formula  system  method  remark  electromechanical coupling coefficient k_t² [%]
Ca and Ti co-doped wurtzite AlN (8.33% and 8.33% of cation sites, respectively)  zero pressure, one Al<sub>40</sub>Ca<sub>4</sub>Ti<sub>4</sub>N<sub>48</sub> SQS  r2SCAN+rVV10  this method missed its lab check  8.6
wurtzite GaN containing 8.33 at.% yttrium relative to total cations  (0001) film, +1% epitaxial strain, one Ga<sub>44</sub>Y<sub>4</sub>N<sub>48</sub> SQS supercell  DFT-r2SCAN  not checked against measurements  4.3
wurtzite AlN with Mg on 16.7% of the cation sites and Hf on 16.7% of the cation sites  (0001) film at 0% biaxial strain, one quasi-random Al32Mg8Hf8N48 cell  DFT (LDA)  the same calculation in r2SCAN+rVV10 missed its lab check  21.7
wurtzite GaN with Ca on 4.17% of the cation sites and Hf on 4.17% of the cation sites  stress-free, one quasi-random Ga44Ca2Hf2N48 cell  DFT-r2SCAN  not checked against measurements  2.5
wurtzite Al0.67Sc0.33N with Ga on 50% of the cation sites  stress-free, one quasi-random Ga24Sc16Al8N48 cell  DFT-PBEsol  the same calculation in r2SCAN+rVV10 missed its lab check  11.7
Zn and Zr co-doped wurtzite GaN (8.33% and 8.33% of cation sites, respectively)  (0001) film, 0% epitaxial strain, one Ga<sub>40</sub>Zn<sub>4</sub>Zr<sub>4</sub>N<sub>48</sub> SQS supercell  DFT-r2SCAN  not checked against measurements  3.2
wurtzite AlN with B on 4.17% of the cation sites and Y on 4.17% of the cation sites  stress-free, one quasi-random Al44B2Y2N48 cell  DFT (LDA)  the same calculation in r2SCAN+rVV10 missed its lab check  8.2
Zn and Hf co-doped wurtzite AlN (16.7% and 16.7% of cation sites, respectively)  (0001) film, +2% epitaxial strain, one Al<sub>32</sub>Zn<sub>8</sub>Hf<sub>8</sub>N<sub>48</sub> SQS supercell  r2SCAN+rVV10  this method missed its lab check  21.3